r²SCAN gives rhombohedral K1 O3 Ru1 in R-3 (+3% biaxial strain in the (0001) plane) an average in-plane normal stress (+ tensile, − compressive) of 8.165 GPa.
PET-MAD-S 1.6 (machine-learned potential) predicts that monoclinic S4 Se2 Sn3 Zn3 in C2/m has an atomic volume of 21.6 Å³ per atom.
r²SCAN gives orthorhombic Li1 N1 O1 Sn1 in Pmmn (on the lattice of LiTiNO) (remark: doubtful) a harmonic average of the effective mass of holes over crystal directions of 1.040 m_e.
GLLB-SC gives monoclinic Be3 Pb3 S2 Se4 in Cm (-0.75% uniaxial strain along [010]) a harmonic average of the effective mass of holes over crystal directions of 0.661 m_e.
r2SCAN+SOC gives WCo4Al5 in P4/mmm a largest atomic spin magnetic moment of 0.602 μ_B and a largest magnitude of the atomic orbital moment μL of 0.012 μ_B.
LDA predicts that monoclinic Al1 As8 Ga4 In3 in Pm (+2% biaxial strain in the (010) plane) has a strain energy of 8.139 meV/atom and an average in-plane normal stress (+ tensile, − compressive) of 2.644 GPa.
PBEsol gives trigonal Ag2 Pd1 Sn1 in P3m1 (remark: doubtful) an average vF of 7.850 10⁵ m/s.
OFR2 gives tetragonal F1 O1 Ti1 in P41212 (on the lattice of VOF) a magnetic moment per atom of 0.33 μB/atom.